Calculations on Co₂IO₆ (P312, #149) (compare: mixture) with LDA against the same mixture yield an energy in LDA above the mixture of its competing phases of 148 meV per atom.
With HSE06 under pressure (with r²SCAN's cells and pressures), we obtain for La₂SbS₅Br (Pnma, #62) a least direct HSE06 gap's slope with the logarithm of the volume of -1.76 eV.